DFT results

| Formula | Case | Theory | Remark | E_f(strained) − E_f(unstrained) for q = +1 at EF = E_VBM, hydrostatic ΔV/V0 = -1.5% [meV] | E_f(strained) − E_f(unstrained) for q = +1 at EF = E_VBM, hydrostatic ΔV/V0 = +1.5% [meV] | Change in defect formation energy at -2% biaxial strain in the (001) plane for charge state +1, with the Fermi level at the VBM [meV] | Change in defect formation energy at +2% biaxial strain in the (001) plane for charge state +1, with the Fermi level at the VBM [meV] | Formation energy change ΔE_form at the VBM for defect charge +1 (uniaxial stress ∥ [100], -1% strain) [meV] | Formation energy change ΔE_form at the VBM for defect charge +1 (uniaxial stress ∥ [100], +1% strain) [meV] |
|---|---|---|---|---|---|---|---|---|---|
| corundum (Al2O3) | silicon-for-aluminum substitution, most stable geometry for each charge state | hybrid DFT (HSE06) | not checked against measurements | -61 | 60 | -82 | 294 | -13 | 52 |